{"compound": "F-terminated Si(100)-(2×1) (one F per dimer atom)", "system": "etch step (*Si)2(*SiF)SiF + HF(g) → (*Si)2SiF2 + *SiHF (HF breaking the Si-Si dimer bond; biaxially strained by -2%), in-plane cell area of 1.14 nm²", "method": "RPBE//r2SCAN+rVV10", "remark": "r2SCAN+rVV10 missed its lab check on barriers", "activation barrier (from the adsorbed state) [eV]": 1.49, "transition-state energy (relative to the separated reactants) [eV]": 1.53, "reverse barrier [eV]": 2.30, "overall barrier (largest rise from any state to a later one) [eV]": 1.53}
{"compound": "α-quartz SiO2(0001) with 9.7 F per nm²", "system": "etch step (*O)2SiF2 + ClF3(g) → (*O)SiF3 + *OClF2 (ClF3 breaking the Si-O back bond), cell area 1.44 nm²", "method": "ωB97M-V//r2SCAN+rVV10 with a CCSD(T) cluster correction", "remark": "r2SCAN+rVV10 missed its lab check on barriers; a lower path may exist", "activation barrier (from the adsorbed state) [eV]": 1.43, "transition-state energy (relative to the separated reactants) [eV]": 1.16, "overall barrier (largest rise from any state to a later one) [eV]": 1.43}